DFT results

Compound & Symmetry & System & Functional & Remark & Result \\
\hline
GaN & P6$_{3}$mc & Sb solute atom at an N lattice site near the I1 SF on (0001), q = 0 & DFT (r2SCAN) & - & Bader charge of Sb (on the site nearest the fault plane) -0.69 e; distance from Sb to its nearest atom (on the site nearest the fault plane) 2.369 Å; Bader charge of Sb (far from the fault) -0.71 e; distance from Sb to its nearest atom (far from the fault) 2.369 Å; relaxation volume (far from the fault) 24.5 Å³ \\
amorphous InGaZnO4 of low density (5.53 g/cm³) & - & Zn atom (bonded to 4 O at 1.88 to 2.11 Å), defect-free, quenched sample 5 & r2SCAN with semicore states & such values missed their lab check; a learned potential made the glass & quadrupole coupling C_Q of ⁶⁷Zn -29.4 MHz \\
BAs & F-43m & Lomer dislocation, Burgers vector 1/2⟨110⟩, line along ⟨110⟩, glide plane (001), core structure: 5/7 ring, dipole array with cores 16 Å apart & DFT (r2SCAN) & not checked against measurements; the crystal between the cell's cores is strongly sheared & smallest bond angle (at the As core) 94 degrees; largest bond angle (at the As core) 126 degrees; lowest change in an atom's Voronoi volume from the bulk (at the As core) -11.4 %; highest change in an atom's Voronoi volume from the bulk (at the As core) 28.5 % \\
Rh & Fm-3m & free-standing 0.76 nm thick (100) film, 4 atomic layers, with 6.9 O atoms/nm² adsorbed in an ordered layer on the top face & DFT (r2SCAN) & - & density of states at the Fermi level (per atom of the conductor) 1.66 states/(eV atom) \\
reactant complex of the gas-phase abstraction Ir(EtCp)(cod) + H → Ir(cyclo[C(CHCH3)CHCHCHCH])(cod) + H2 & - & doublet; cod: 1,5-cyclooctadiene & r2SCAN-D4//ωB97X-D3(BJ) & not checked against measurements & enthalpy at 298 K relative to the separated reactants -1.8 kJ/mol \\
amorphous phase of In-Ga-Zn-O with 1:3:2 cation stoichiometry & - & O atom (bonded to 1 In and 2 Zn; 3.84 Å from the defect) at interstitial H (charge -1; as a hydroxyl; nearest metals Zn at 2.4 Å, Zn at 2.5 Å, Ga at 2.5 Å, Zn at 2.8 Å and In at 3.1 Å) & DFT (r2SCAN) & such values missed their lab check; a learned potential made the glass; metals trap two of the electrons, and in HSE06 such forms are almost never as stable as charge +1; includes a lasting rearrangement of the glass & quadrupole coupling C_Q of ¹⁷O 5.53 MHz; field-gradient asymmetry η 0.54 \\
bare Ru(0001) & - & reaction HfCl4 → HfCl3* + Cl* at a full inhibitor layer of 1,2,4-triazole (bound by triazole → C2H3N3*; 3.8 per nm²), 1.57 nm² cell & r2SCAN+rVV10 & an unconfirmed saddle; the inhibitors move aside, over an unknown barrier & Bader charge of the reacting Ru atom at the transition state 0.14 e; Bader charge of the reacting Hf atom at the transition state 2.48 e; Bader charge of the reacting Cl atom at the transition state -0.58 e \\
Ru(EtCp)2 adsorbed on bare Ge(100), with buckled dimers (p(2×2)) & - & coverage 0.78 per nm², intact & HSE06-D3//r2SCAN+rVV10 & the same calculation in r2SCAN+rVV10 missed its lab check & adsorption energy (negative if bound) -1.24 eV \\
bare (110) face of molybdenum & - & reaction MoO2Cl2 → MoO2Cl2* (between the inhibitors) at a full inhibitor layer of butylamine (bound by BuNH2 → C4H10N* + ½ H2; 5.9 per nm²), 1.54 nm² periodic slab model & optB88-vdW//r2SCAN+rVV10 & not checked against measurements; the adsorbed precursor is ionized, so this holds only at about one per cell; the inhibitors move aside, over an unknown barrier; the top may be a constrained point on the way into the layer & activation barrier (from the adsorbed state) 2.26 eV \\
second transition state (TS2) in the mechanism by which H$_{3}$PO$_{4}$ cleaves the Zr–O bond of ZrF$_{3}$-OZr(OH)$_{3}$ (a cluster representing ZrO$_{2}$) in water & - & 3 further explicit waters, etchant at 1 mol/L, a path on which the metal first binds the new group; at this point: 2 H transfers & B3LYP-D4/C-PCM & - & Zr-O distance (bond to the leaving group) 2.024 Å; magnitude of the imaginary frequency 633 cm-1 \\
a 2-atom Pt cluster on Al(111) & - & lowest form found, unreacted with the surface & DFT-PBEsol & the same calculation in r2SCAN+rVV10 missed its lab check & binding energy per atom against isolated adatoms (positive if bound) 0.11 eV; energy to detach one atom as an isolated adatom 0.23 eV; energy per atom relative to the bulk metal -0.43 eV \\
ZnO & - & Va$_{\mathrm{O}}$, spin-polarized, total moment 0 μB at charge state +2 and 1 μB at charge state +1 & DD-r2SCAN + one-dimensional multiphonon theory with HSE06 coupling & one charge is never the lowest (negative U); from an extrapolated curve; near or past the s-wave limit, so it only shows fast capture; such values missed their lab check badly, and real capture can be far faster & direct multiphonon capture cross-section at 300 K (electron capture at charge +2) 1.1e-11 cm² \\
CO⁺ + Co⁻ ion-pair channel in gas-phase electron–Co(CO) collisions & - & - & CCSD(T)//ωB97X-D3(BJ) & not checked against measurements & thermochemical threshold energy at 0 K 14.26 eV \\
HCHO(ads) → HCO(ads) + H(ads) on Si-terminated CoSi$_{2}$(111) & - & - & harmonic transition-state theory on optB88-vdW//rev-vdW-DF2 & the same calculation in rev-vdW-DF2 missed its lab check on barriers & log10 of the forward rate constant in s⁻¹ (200 °C) 6.3; log10 of the forward rate constant in s⁻¹ (300 °C) 7.5; log10 of the forward rate constant in s⁻¹ (400 °C) 8.4; log10 of the backward rate constant in s⁻¹ (300 °C, per site at unit coverages) 6.8; log10 of the reaction probability per collision from the gas (300 °C) -0.2 \\
Cu(111) (clean surface) & - & ordered monolayer of the carboxylic acid C7H6O2 (R-COOH → RCOO* + ½ H2, R = phenyl) & BEEF-vdW on rev-vdW-DF2 geometries & not checked against measurements; a small difference, which magnifies errors & reaction energy per added molecule (on going from 3.64 to 4.55 per nm², negative if favourable) -0.9 eV; reaction energy per added molecule (on going from 4.55 to 5.21 per nm², negative if favourable) 2.0 eV \\
(0001) surface of AlN with three quarters of the topmost aluminum atoms capped by OH and the remainder by H$_{2}$O & - & etch step *Al + *OH + HF(g) → *Al-F + H2O(g) (HF turning OH into H2O), in-plane supercell area: 1.00 nm2 & transition-state theory on RPBE//r2SCAN+rVV10 & not checked against measurements; the polar slab has an unscreened field; the surface is metastable, as it has a lower form & log10 of the rate of crossing the barrier in s⁻¹ (from the gas at 1 Torr, per free site, 250 °C) -1.4; log10 of the rate of crossing the barrier in s⁻¹ (from the gas at 1 Torr, per free site, 600 °C) -0.3 \\
methylated amorphous SiO$_{2}$ with 2.8 Si-CH$_{3}$/nm² and 1.4 OH/nm² (model of SiOCH) & - & reaction Ru(tmm)(CO)3 → Ru(tmm)(CO)2* + CO (Ru(tmm)(CO)3 = tricarbonyl(trimethylenemethane)ruthenium) at a full inhibitor layer of butyltrihydroxysilane (bound by Si(nBu)(OH)3 → SiC4H11O3* + H*; 2.8 per nm²), cell footprint 1.45 nm², gas pressure set to 10 Pa & transition-state theory on optB88-vdW//r2SCAN+rVV10 & not checked against measurements; a surface atom is drawn up, over an unknown barrier; an unconfirmed saddle; one patch of a glass that a learned potential made; the slab may have a lower form; with estimated vibrations & log10 of the net rate per site in s⁻¹, ignoring competing reactions (150 °C) -15.8; log10 of the net rate per site in s⁻¹, ignoring competing reactions (250 °C) -12.9; log10 of the net rate per site in s⁻¹, ignoring competing reactions (350 °C) -10.9 \\
MgO & - & - & PBEsol (partly with r2SCAN force constants) & - & highest phonon frequency 20.7 THz; direction-averaged slow transverse sound speed 5.58 km/s; direction-averaged fast transverse sound speed 6.19 km/s; direction-averaged longitudinal sound speed 9.62 km/s \\
Bi cluster with 5 atoms on H-covered Si(111), at one H per top Si atom & - & most stable cluster geometry obtained, surface reaction not included & DFT-PBEsol & the same calculation in r2SCAN+rVV10 missed its lab check & binding energy per atom against free atoms (positive if bound) 2.31 eV; energy to split into adsorbed clusters of 3 and 2 atoms 2.55 eV \\
solution-phase reaction HF + Si(OH)$_{3}$(NHSiF$_{3}$) → SiF$_{4}$ + Si(OH)$_{3}$(NH$_{2}$) (solvent: water) & - & 1 M undissociated species in pure water, implicit solvent only & ωB97M-V/SMD//B3LYP-D4 & checked against only a few measurements; the continuum hydrates HF too weakly & Gibbs energy of reaction at 25 °C -43.1 kJ/mol; electronic energy of reaction -34.6 kJ/mol \\
CH$_{3}$NH$_{2}$ adsorbed on the Si-terminated (10-11) surface of hexagonal MoSi$_{2}$ & - & - & rev-vdW-DF2 & this method missed its lab check & adsorption energy (negative if bound) -1.29 eV; formation energy (against CH4(g), NH3(g) and H2(g)) -0.25 eV \\
the reaction Al(CH3)F* → Al(CH3)* + F* on Al/Co-terminated CoAl(110) & - & - & rev-vdW-DF2 & - & Al-F distance in the transition state (breaking bond) 2.72 Å; magnitude of the transition state's imaginary frequency (rigid slab) 122 cm-1; net Bader charge on the adsorbate in the transition state 0.09 e; zero-point correction to the forward barrier -0.02 eV \\
electron-impact ion-pair formation from gas-phase HfF(NH$_{2}$) giving Hf(NH$_{2}$)⁺ and F⁻ & - & - & ωB97M-V//ωB97X-D3(BJ) & not checked against measurements; the spin-orbit correction may lower a closed shell slightly too much; spin-contaminated & thermochemical threshold energy at 0 K 9.75 eV \\
monoclinic HfO$_{2}$ & P2$_{1}$/c & Al$_{\mathrm{Hf}}$, charge 0, spin 1/2, about C1 symmetry, nucleus: O with 1 Al at 1.85 Å and 2 Hf at 2.03 to 2.13 Å, 2.65 Å from the atom with the most spin & r2SCAN on HSE06 geometries & a lower, rearranged state exists & quadrupole coupling eQVzz/h of ¹⁷O -0.86 MHz; net spin on the atom (in its Voronoi cell) 0.056 electrons \\
amorphous Al2O3 with 7.2 OH per nm² & - & reaction O-H* + MoCp2H2 → O-MoH2(C5H5)* + CpH (MoCp2H2 = bis(cyclopentadienyl)dihydridomolybdenum) at a full inhibitor layer of acetic acid (bound by AcOH + OH* → C2H3O2* + H2O; 5.4 per nm²), less one molecule per cell,, 1.11 nm² cell & HSE06-D3(BJ)//r2SCAN+rVV10 & not checked against measurements; a higher saddle may lie on the way; an unconfirmed saddle; one patch of a glass that a learned potential made; the reference layer relaxed to a lower form; the slab has a lower form & transition-state energy (relative to the separated reactants) 3.43 eV; activation barrier (from the adsorbed state) 4.29 eV; shift of the transition-state energy by the inhibitor (inhibited less uninhibited surface, each at its best site) 2.78 eV \\
a-In-Ga-O (cation ratio In:Ga = 1:2) & - & O atom (bonded to 2 In and 1 Ga at 1.94 to 2.13 Å), defect-free, melt-quenched sample 1 & HSE06 on r2SCAN geometries & such values missed their lab check; a learned potential made the glass & quadrupole coupling C_Q of ¹⁷O 5.41 MHz \\
bixbyite In$_{2}$O$_{3}$ & - & Co$_{\mathrm{In}}$, In position of site symmetry S$_{6}$, charge state 0, defect density 1E20/cm³ & HSE06 (partly with r2SCAN force constants) + T-matrix and Boltzmann transport & the same calculation in r2SCAN missed its lab check & lattice thermal conductivity at 300 K (with only the defect's mass change) 12.5 W/(m K); lattice thermal conductivity at 300 K (with only the defect's force-constant change) 12.3 W/(m K) \\
gas-phase dissociative electron attachment e⁻ + W(SiMe3)F5 → W(SiMe3)F4⁻ + F & - & - & r2SCAN-D4//ωB97X-D3(BJ) & not checked against measurements & thermochemical threshold energy at 0 K 2.53 eV \\
interstitial hydrogen in amorphous indium gallium zinc oxide (In:Ga:Zn = 1:3:6) & - & 154-atom supercell, sample 4 & HISS & a learned potential made the glass; the activation energy is too high, to judge by measurements & long-range migration barrier from the deepest site (charge +1) 1.36 eV \\
amorphous In-Ga-Zn oxide (In:Ga:Zn = 3:1:1) & - & O atom (bonded to 2 In and 1 Ga; 3.28 Å from the defect) at an O vacancy holding one H (charge -1; as H on metal; the missing O was bonded to 2 In and 2 Zn; nearest metals Ga at 1.6 Å, In at 1.6 Å, Zn at 2.1 Å, Ga at 3.2 Å and Zn at 3.4 Å) & DFT (r2SCAN) & such values missed their lab check; a learned potential made the glass; it may ionize in a larger cell; metals trap two of the electrons, and in HSE06 such forms are almost never as stable as charge +1 & quadrupole coupling C_Q of ¹⁷O 2.21 MHz; field-gradient asymmetry η 0.17 \\
electron-impact ion-pair formation from gas-phase ZnHF giving ZnF⁺ and H⁻ & - & - & B2GP-PLYP-D3(BJ)//ωB97X-D3(BJ) & not checked against measurements & thermochemical threshold energy at 0 K 12.28 eV \\
the gas-phase ion-pair formation e⁻ + GeH(CF3) → GeH⁺ + CF3⁻ + e⁻ & - & - & ωB97M-V//ωB97X-D3(BJ) & not checked against measurements & thermochemical threshold energy at 0 K 8.58 eV \\